When orthorhombic Cu₂HgSiSe₂S₂ (space group Fmm2) is calculated with DFT (PBEsol), the transverse elastic wave velocity in the polycrystal is 2.139 km s⁻¹ and the Debye temperature (elastic) is 261.9 K.
When hexagonal Ba₂CuAu (space group P6₃/mmc) is calculated with hybrid DFT (HSE06), the transverse elastic wave velocity in the polycrystal is 1.186 km s⁻¹ and the Debye temperature (elastic) is 116.2 K.
We ran PET-OMat-S (machine-learned potential) on Be2Ge2PBiAs2 (space group C2) and found that its transverse elastic wave velocity in the polycrystal is 2.852 km s⁻¹ and its Debye temperature (elastic) is 337.8 K.
We ran DFT (PBEsol) on HfTiSe4 (space group P21) and found that its transverse elastic wave velocity in the polycrystal is 2.055 km s⁻¹ and its Debye temperature (elastic) is 245.9 K.
We ran DFT (r2SCAN) on orthorhombic TaRuIrAl (space group Pmmm) and found that its transverse elastic wave velocity in the polycrystal is 2.786 km s⁻¹ and its Debye temperature (elastic) is 378.1 K.
When VMo (space group Pm-3m) is calculated with PET-OMAD-S (machine-learned potential), the transverse elastic wave velocity in the polycrystal is 2.417 km s⁻¹ and the Debye temperature (elastic) is 337.6 K.
When InGa2Si (space group Pmmm) is calculated with DFT (PBEsol), the transverse elastic wave velocity in the polycrystal is 1.651 km s⁻¹ and the Debye temperature (elastic) is 206.7 K.
We ran PET-MAD-S 1.6 (machine-learned potential) on monoclinic AlGa₃SnAs₂Se (space group Cm) and found that its transverse elastic wave velocity in the polycrystal is 2.577 km s⁻¹ and its Debye temperature (elastic) is 291.6 K.
We ran MACE-MPA-0 (machine-learned potential) on monoclinic In₅GaTe₄ (space group C2/m) and found that its transverse elastic wave velocity in the polycrystal is 1.528 km s⁻¹ and its Debye temperature (elastic) is 161.0 K.
We ran PET-MAD-S 1.6 (machine-learned potential) on monoclinic KRbAuBr₃Cl (space group Pm) and found that its transverse elastic wave velocity in the polycrystal is 1.358 km s⁻¹ and its Debye temperature (elastic) is 137.9 K.
When AsTeS2 (space group P1) is calculated with r²SCAN+D3(BJ), the transverse elastic wave velocity in the polycrystal is 1.110 km s⁻¹ and the Debye temperature (elastic) is 119.1 K.
We ran DFT (PBEsol) on monoclinic RbInI₂ (space group C2/c) and found that its transverse elastic wave velocity in the polycrystal is 1.019 km s⁻¹ and its Debye temperature (elastic) is 96.62 K.
When tetragonal VZnGa₂ (space group P4/mmm) is calculated with hybrid DFT (HSE06), the transverse elastic wave velocity in the polycrystal is 2.934 km s⁻¹ and the Debye temperature (elastic) is 395.2 K.
When tetragonal SrTe₃ (space group P4/mbm) is calculated with DFT (PBEsol), the transverse elastic wave velocity in the polycrystal is 1.887 km s⁻¹ and the Debye temperature (elastic) is 198.7 K.
When InGaN2 (space group P-4m2) is calculated with PET-OMAD-S (machine-learned potential), the transverse elastic wave velocity in the polycrystal is 3.256 km s⁻¹ and the Debye temperature (elastic) is 456.5 K.
When tetragonal Ca₁₀CuAg (space group I4/mmm) is calculated with PET-OMAD-S (machine-learned potential), the transverse elastic wave velocity in the polycrystal is 2.184 km s⁻¹ and the Debye temperature (elastic) is 223.0 K.
When orthorhombic GaAl₅P₆ (space group C222) is calculated with DFT (PBEsol), the transverse elastic wave velocity in the polycrystal is 4.207 km s⁻¹ and the Debye temperature (elastic) is 510.1 K.
We ran DFT (PBEsol) on orthorhombic HgZn₃S₂Se₂ (space group Amm2) and found that its transverse elastic wave velocity in the polycrystal is 2.089 km s⁻¹ and its Debye temperature (elastic) is 248.2 K.
When orthorhombic Be₂SbN₃ (space group Cmc2₁) is calculated with DFT (r2SCAN), the transverse elastic wave velocity in the polycrystal is 4.878 km s⁻¹ and the Debye temperature (elastic) is 752.7 K.
We ran DFT (PBEsol) on cubic Al₄PN₃ (space group Pm3̄m) and found that its transverse elastic wave velocity in the polycrystal is 6.604 km s⁻¹ and its Debye temperature (elastic) is 991.8 K.
We ran DFT (r2SCAN) on monoclinic AgInGeTe₂S₂ (space group C2) and found that its transverse elastic wave velocity in the polycrystal is 1.691 km s⁻¹ and its Debye temperature (elastic) is 182.0 K.
When monoclinic ZnSnSbP (space group Cc) is calculated with DFT (PBEsol), the transverse elastic wave velocity in the polycrystal is 2.428 km s⁻¹ and the Debye temperature (elastic) is 270.7 K.
We ran hybrid DFT (HSE06) on YCuMo2O8 (space group P-1) and found that its transverse elastic wave velocity in the polycrystal is 2.991 km s⁻¹ and its Debye temperature (elastic) is 423.9 K.
When monoclinic MgZnGeSe₂S₂ (space group C2) is calculated with SevenNet-l3i5 (machine-learned potential), the transverse elastic wave velocity in the polycrystal is 2.168 km s⁻¹ and the Debye temperature (elastic) is 249.0 K.
We ran DFT (PBEsol) on Mg2BiAsP2 (space group P1) and found that its transverse elastic wave velocity in the polycrystal is 1.831 km s⁻¹ and its Debye temperature (elastic) is 211.6 K.
We ran DFT (PBEsol) on monoclinic PbZn₄Te₂Se₃ (space group Cm) and found that its transverse elastic wave velocity in the polycrystal is 1.554 km s⁻¹ and its Debye temperature (elastic) is 174.1 K.
When rhombohedral Ga₂AlB₂N₅ (space group R3m) is calculated with DFT (PBEsol), the transverse elastic wave velocity in the polycrystal is 4.695 km s⁻¹ and the Debye temperature (elastic) is 751.8 K.
When orthorhombic GaAl₂P₃ (space group C222₁) is calculated with DFT (r2SCAN), the transverse elastic wave velocity in the polycrystal is 4.285 km s⁻¹ and the Debye temperature (elastic) is 518.3 K.
We ran DFT (PBEsol) on CaMgHf2O6 (space group Imm2) and found that its transverse elastic wave velocity in the polycrystal is 3.561 km s⁻¹ and its Debye temperature (elastic) is 514.1 K.
When orthorhombic Al₂STe₂ (space group Imm2) is calculated with DFT (PBEsol), the transverse elastic wave velocity in the polycrystal is 2.055 km s⁻¹ and the Debye temperature (elastic) is 221.8 K.
We ran PET-OMat-S (machine-learned potential) on cubic Y₃LuNi₄Sb₄ (space group P4̄3m) and found that its transverse elastic wave velocity in the polycrystal is 2.816 km s⁻¹ and its Debye temperature (elastic) is 336.0 K.
When tetragonal Pd₅Co (space group P4/mmm) is calculated with DFT (PBEsol) (remark: not the ground state), the transverse elastic wave velocity in the polycrystal is 2.516 km s⁻¹ and the Debye temperature (elastic) is 349.3 K.